With r2SCAN+rVV10, we obtain for the reaction Y(CF3COO)3* + 3 H* (on O) → Y vacancy holding 3 H + Y(CF3COO)3(g) at a top Y atom (originally bonded to 5 O) on bare bixbyite Y2O3(111) surface (A = 1.94 nm² per surface cell) (remark: not checked against measurements; a state may be metastable) an energy change on desorption of the etch product of 6.64 eV.

Calculations on a Cr substitutional on Al in tetragonal AlGaSb2 [P-4m2, no. 115] (ordered phase of the alloy) with r2SCAN+rVV10 with HSE06 band edges (remark: spin-orbit coupling matters here, and is left out; less sure for a partly filled d or f shell; this method missed its lab check) yield a trap level Et − Ev (0/1-) of 0.60 eV and a trap depth Ec − Et (0/1-) of 0.49 eV.

With PBEsol on HSE06 geometries, we obtain for a Tc substitutional on Si in 4H-SiC (4H polytype, charge 0, spin 1/2, on the quasi-cubic site of Si, about C1 symmetry, nucleus: Si with 4 C at 1.87 to 1.89 Å, 3.1 Å from the atom with the most spin) (remark: the isotropic part lacks core polarization) a ²⁹Si isotropic hyperfine coupling constant of -21.8 MHz and an A_dip(²⁹Si) (A∥ = A_iso + 2A_dip) of -2.25 MHz.

Calculations on the etch step (*Si)3Si(OH) + H2O(g) + H2O(g) → (*Si)2Si(OH)2 + *SiH + H2O(g) (H2O breaking the Si-Si back bond, with a second H2O as the proton's relay) on fully OH-capped Si(111) (1:1 ratio of OH to top-layer Si) (1.15 nm² slab model) with HSE06-D3(BJ)//r2SCAN+rVV10 (remark: r2SCAN+rVV10 missed its lab check on barriers; a barrierless path may exist; a higher saddle may lie on the way; the saddle covers only a later part of the step) yield an activation energy Ea with respect to the adsorbed reactant state of 2.67 eV and an ETS (relative to separated reactants) of 1.02 eV.